DFT results

Formula	Symmetry	Method	Volume [Å^3/atom]
Na-Au compound Na3Au2	P4_2/mnm, tetragonal	r2SCAN	23.2